First-principles data

AgGe3SbTe5 (R3m) / r²SCAN+rVV10 / net magnetization: 0.00 μB per atom
TlBa2AgTe4 (I-42m) / DFT (r2SCAN) / net magnetization: 0.00 μB per atom
monoclinic K₂SiOTe₂ (P2₁) / DFT (r2SCAN) / net magnetization: 0.00 μB per atom
rhombohedral Li₇BiO₆ (R3) / DFT (r2SCAN) / net magnetization: 0.00 μB per atom
hexagonal SrAgBi (P6₃/mmc) / DFT (r2SCAN) / net magnetization: 0.00 μB per atom
hexagonal HfTe (P6̄m2) / DFT (PBEsol) / net magnetization: 0.00 μB per atom
monoclinic Zn(ClO₂)₂ (C2) / DFT (r2SCAN) / net magnetization: 0.00 μB per atom
elpasolite Cs₂KCoF₆ / DFT (r2SCAN) / net magnetization: 0.00 μB per atom
rhombohedral Ca₂PbI₆ (R3̄m) / optB86b-vdW / net magnetization: 0.00 μB per atom
SrCa2Au5 (Amm2) / DFT (r2SCAN) / net magnetization: 0.00 μB per atom
monoclinic CsGeH₃ (Cm) / DFT (r2SCAN) / net magnetization: 0.00 μB per atom
monoclinic BaPb₃F₁₂ (Cm) / r²SCAN+rVV10 / net magnetization: 0.00 μB per atom
cubic LiPdCdIn (F4̄3m) / DFT (r2SCAN) / net magnetization: 0.00 μB per atom
hexagonal ScMo₂GaB₄ (P6̄m2) / DFT (r2SCAN) / net magnetization: 0.00 μB per atom
monoclinic Cs₂Pd₃Si₃ (C2) / r²SCAN+rVV10 / net magnetization: 0.00 μB per atom
rhombohedral Sr₂Y₅As₅ (R3̄m) / r²SCAN+rVV10 / net magnetization: 0.00 μB per atom
cubic Cs₂HgTiF₆ (Fm3̄m) / r²SCAN+rVV10 / net magnetization: 0.00 μB per atom
cuprostibite (dicopper antimonide) / DFT (r2SCAN) / net magnetization: 0.00 μB per atom
AgCN (R3m) / DFT (r2SCAN) / net magnetization: 0.00 μB per atom
rhombohedral PbInS₂ (R3̄m) / DFT (r2SCAN) / net magnetization: 0.00 μB per atom
LiClF2 (I-42d) / r²SCAN+rVV10 / net magnetization: 0.00 μB per atom
NaCu5V2S8 (I-4m2) / DFT (r2SCAN) / net magnetization: 0.00 μB per atom
rhombohedral NaZn₄N₃ (R3̄m) / DFT (r2SCAN) / net magnetization: 0.00 μB per atom
Ag2Te3S (P-3m1) / r²SCAN+rVV10 / net magnetization: 0.00 μB per atom
θ-Al2O3 (C2/m) / DFT (r2SCAN) / net magnetization: 0.00 μB per atom
Cs2NaAsO4 (P21/m) / DFT (r2SCAN) / net magnetization: 0.00 μB per atom
Cs2Nb3TcO12 (R3m) / DFT (r2SCAN) / net magnetization: 0.00 μB per atom
rhombohedral Mg₂Pd₂Sn (R3̄m) / DFT (PBEsol) / net magnetization: 0.00 μB per atom
Rb2PbF6 (P31c) / DFT (r2SCAN) / net magnetization: 0.00 μB per atom
orthorhombic Mg₂ZnWN₄ (Pmn2₁) / DFT (r2SCAN) / net magnetization: 0.00 μB per atom
monoclinic sodium tetrachloropalladate (Na₂PdCl₄) (C2/m) / r²SCAN+rVV10 / net magnetization: 0.00 μB per atom
rhombohedral strontium orthotellurate (Sr₃TeO₆) (R3̄) / DFT (r2SCAN) / net magnetization: 0.00 μB per atom